Calculations on fcc iron (uniaxial strain ∥ [110]: -0.5%) with r2SCAN meta-GGA (remark: doubtful: the cells may be in different spin or electronic states, so their differences needn't come from the stated change) yield a d_min(Fe–first shell) of 2.448 angstrom.
Calculations on FeAuSb4 in P2/m with r2SCAN meta-GGA yield a d_min(Fe–first shell) of 2.449 angstrom and a distance from Fe to its farthest first-shell neighbor of 2.557 angstrom.
Calculations on FeNb2S6 in Cm with HSE06+D3 yield a d_min(Fe–first shell) of 2.299 angstrom and a distance from Fe to its farthest first-shell neighbor of 2.302 angstrom.
Calculations on MnFe4 in C2/m with DFT (PBEsol) yield a d_min(Fe–first shell) of 2.408 angstrom and a distance from Fe to its farthest first-shell neighbor of 2.441 angstrom.
Calculations on Ba2SrFe3O9 in P-3m1 with r2SCAN meta-GGA (remark: doubtful: the cell's symmetry or starting geometry may have kept it from a lower structure) yield a d_min(Fe–first shell) of 1.945 angstrom and a distance from Fe to its farthest first-shell neighbor of 1.957 angstrom.
Calculations on FeCo3B4 in Pm with DFT (PBEsol) yield a d_min(Fe–first shell) of 2.078 angstrom and a distance from Fe to its farthest first-shell neighbor of 2.118 angstrom.
With DFT (PBEsol), we obtain for FePt5 in C2/m a d_min(Fe–first shell) of 2.680 angstrom and a distance from Fe to its farthest first-shell neighbor of 2.739 angstrom.
With DFT (PBEsol), we obtain for Fe7Al2 in P-3m1 (remark: doubtful) a d_min(Fe–first shell) of 2.331 angstrom.